formula & symmetry & system & method & remark & isotropic ²⁹Si hyperfine coupling a [MHz] & axial ²⁹Si hyperfine coupling b (A∥ = a + 2b) [MHz] \\
\hline
diamond cubic Si & Fd-3m & Sb on Si's site next to interstitial C, charge +2, spin 1/2, about Cs symmetry, nucleus: Si with 1 C at 1.85 Å and 3 Si at 2.34 to 2.43 Å, 1.85 Å from the atom with the most spin & PBEsol on HSE06 geometries & another electronic state than HSE06's; the isotropic part lacks core polarization & 5.85 & -1.74 \\